DFT results

* Cu₂ZnSiTe₄ in Pmm2, temperature: 600: scattering in proportion to the density of states in r²SCAN with spin-orbit coupling Seebeck coefficient S at 600 K and zero doping for a scattering rate proportional to the density of states -30 μV K⁻¹
* CsPbSb in Cmc2₁, temperature: 600: scattering in proportion to the density of states in r²SCAN with spin-orbit coupling Seebeck coefficient S at 600 K and zero doping for a scattering rate proportional to the density of states 79 μV K⁻¹